Calculated properties

formula & case & theory & remark & result \\
\hline
an N dangling bond (backed by two Si and one Al) near the interface of Si3N4 on the polar faces of Al0.25Ga0.75N & 1.2 Å into the amorphous Si3N4 from interface 1, the metal face, (0001), of Al0.25Ga0.75N against Si3N4, total charge 0, reaction: N• + H2 → N-H + H & RPBE & one path at one site in one model; the released atom ends up bonded, not free; an end point may not be fully relaxed; the start is hardly a minimum; not checked against measurements & forward barrier 0.02 eV; reaction energy (final less initial state) -0.47 eV \\
pristine RuAl(110) & C atom (bonded to 2 H and 2 C; one of 2 alike) of intact adsorbed BuSH, 1.00 nm⁻² coverage & RPBE ΔSCF on r2SCAN+rVV10 geometries & its lab check passed, but had no case like this; at best metastable, as a reacted form is lower; the hole is probably overscreened in this small cell; a charge-transfer final state, so the main line may lie higher & core-level C 1s binding energy (from the Fermi level, calibrated to one measured line) 285.46 eV \\